First-principles data

Q: What does rev-vdW-DF2 give for Al(CH₃)₃ on Al/Ni-terminated NiAl(110) with preadsorbed acac (2.4 nm⁻²) (1.64 nm² cell, acac: acetylacetonate)?
A: The minimum bond length from adsorbed-species aluminum to surface nickel is 2.46 Å, the shortest adsorbate-surface Al-Al bond length is 2.82 Å, the minimum bond length from adsorbed-species carbon to surface aluminum is 2.17 Å and the longest aluminum-carbon bond length in the adsorbate is 2.25 Å.

Q: What does rev-vdW-DF2 give for AlHCl2 adsorbed on Ni(111) (remark: some starts fell apart, so it may be short-lived)?
A: The minimum bond length from adsorbed-species aluminum to surface nickel is 2.38 Å, the minimum bond length from adsorbed-species chlorine to surface nickel is 2.33 Å, the d(Al–Cl) in the adsorbate is 2.28 Å and the d(Al–H) in the adsorbate is 1.58 Å.